When an isolated slab with 8 metal-atom layers built from bulk ferroelectric Pca21 Hf0.5Zr0.5O2 in the (110) orientation (polar axis along c, alternating Hf and Zr planes, 1 HCl adsorbed per 37 Å² surface cell on each side) is calculated with one-shot HSE06 on r2SCAN+rVV10 orbitals and geometries (remark: not checked against measurements; sensitive to the arrangement of H), the change in ionization potential relative to the bare film (from the bulk VBM, averaged over both surfaces) is 1.96 eV. When the gas-phase dissociation RuMeCl3⁺ → RuMeCl2⁺ + Cl is calculated with ωB97M-V//ωB97X-D3(BJ) (remark: not checked against measurements; a ground state's spin is unsure), the ΔE of dissociation at 0 K is 2.49 eV. We ran transition-state theory on r2SCAN+rVV10 on (cyclopentadienyl)tris(dimethylamido)hafnium adsorbed on a full inhibitor layer of butyl(dimethylamino)dimethylsilane (bound by SiMe2(nBu)(NMe2) → SiC8H20N* + ½ H2; 2.0 per nm²) on clean tungsten (110) surface (1.48 nm² surface unit cell) (remark: not checked against measurements; with estimated vibrations) and found that its Arrhenius E_des for intact molecular desorption at 250 °C is 0.88 eV, its lg(A/s⁻¹) for desorption of the undissociated molecule, T = 250 °C is 19.1, its lg(k_des/s⁻¹), molecular desorption, T = 150 °C is 8.6, its lg(k_des/s⁻¹), molecular desorption, T = 250 °C is 10.6 and its lg(k_des/s⁻¹), molecular desorption, T = 350 °C is 12.0. We ran rev-vdW-DF2//r2SCAN+rVV10 on bis(ethylcyclopentadienyl)ruthenium adsorbed on a full inhibitor layer of bis(dimethylamino)dimethylsilane (bound by SiMe2(NMe2)2 + H* → SiC4H12N* + C2H7N; 1.4 per nm²) on Cu2O(100) slab with 5.6 bridge-bonded OH per nm² (native Cu oxide model) (1.43 nm² surface unit cell) (remark: not checked against measurements) and found that its molecular adsorption energy (negative if bound) is -0.69 eV. When a Zn atom (neighbours O at 1.91, 1.93, 2.06, 2.24 and 2.25 Å; nearest metal Ga at 2.87 Å; 2.76 Å from the defect) at interstitial H (charge +1; as a hydroxyl; nearest metals Zn at 2.3 Å, Ga at 2.4 Å, Ga at 2.7 Å, Zn at 2.8 Å and Zn at 3.2 Å) in amorphous In-Ga-Zn-O (In:Ga:Zn = 1:1:4) is calculated with LAK ΔSCF on r2SCAN geometries (remark: not checked against measurements; a learned potential made the glass; includes a lasting rearrangement of the glass; without the cell's charged background, about 0.2 eV higher per unit of positive charge), the Zn 2p chemical shift in binding energy, referenced to the average of all Zn sites in the defect-free film is 0.06 eV. When the reaction GeCl4 → GeCl3* + Cl* (opening one of the surface's Si-Si bonds) on Si(100)-(2×1), with one Cl on each dimer atom (1.18 nm² cell, gas at 10 Pa) is calculated with transition-state theory on rev-vdW-DF2//r2SCAN+rVV10 (remark: this method missed its lab check on sticking probabilities; a higher saddle may lie on the way; its electronic state is in doubt; the saddle covers only part of the step), the Arrhenius activation energy E_a with the adsorbed state as initial state, T = 250 °C is 1.90 eV, the common logarithm of the forward reaction rate coefficient (per second, from the adsorbed state) at 250 °C is -6.1, the log10 of the rate constant of the reverse reaction in s⁻¹ at 250 °C is 8.3 and the log10(forward TOF / s⁻¹) at 250 °C, without the back reaction is -16.2. We ran r2SCAN+rVV10 on rev-vdW-DF2 geometries on an ordered monolayer of the aminosilane C10H17NSi (O-H* + R-SiMe2(NMe2) → O-SiMe2R* + HNMe2, R = phenyl) on α-quartz SiO2(0001) slab with a geminal hydroxyl coverage of 9.7 OH/nm² (remark: not checked against measurements; a small difference, which magnifies errors; at one density or more, includes a rearrangement of the surface) and found that its differential reaction energy per molecule from 2.44 to 3.25 molecules/nm² (negative = favorable) is 1.3 eV. When gaseous Mo(HCOO)(OH)Cl2 is calculated with PBE0-D3(BJ)//ωB97X-D3(BJ) (remark: the singlet is spin-contaminated, so the true gap may be twice this), the E(singlet) − E(triplet) is 36.9 kJ mol⁻¹. When the reaction Si-OH + HCl → Si-Cl + H2O of one molecule with one Si-OH bond in a-SiO2 with OH:Si = 1:6 (Si36O75H6 cell) (at one 1.61 Å bond selected for a low transition-state energy, attacked Si coordinated by 4 O, leaving O by 1 H and 1 Si, Si–O–H angle 125°) is calculated with PBE0-D3(BJ) on r2SCAN+rVV10 geometries (remark: barely checked against measurements; the glass is a bond-switching model; probably about 0.2 eV too low, to judge by coupled cluster on molecules; the highest of 2 saddles), the ΔE‡ (relative to the separated gas molecule and glass) is 0.67 eV and the ΔE‡ relative to the molecule's lowest minimum beside the bond is 0.93 eV. When gaseous SiH2=NH (name: silanimine) is calculated with r2SCAN-D4//ωB97X-D3(BJ) (remark: not checked against measurements), the vertical electron detachment energy of the anion is 1.24 eV. We ran r2SCAN on Ru in P63/mmc (relaxed [0001] tensile loading at a fixed hydrostatic pressure of 8 GPa, with the pressurized crystal as the stress and strain reference) and found that its minimum eigenvalue of the acoustic tensor at 5% tensile strain is 155.8 GPa and its minimum eigenvalue of the acoustic tensor at 7.5% tensile strain is 130.2 GPa. We ran PBE0-D3(BJ)/SMD//B3LYP-D4 on aqueous Ge–Ge bond scission in the Ge model cluster Ge(GeH3)(OH)2–GeH3 by H3PO4 (1 M etchant, 3 more waters treated explicitly, associative channel) (remark: this method missed its lab check; the change with temperature is unreliable; ωB97M-V's barriers for Ge and SiGe are far above those from measured etch rates) and found that its log10 of the Eyring rate constant per bond (s⁻¹) at 80 °C and 1 M etchant is -8.9 and its log10 of the Eyring rate constant per bond (s⁻¹) at 160 °C and 1 M etchant is -7.1.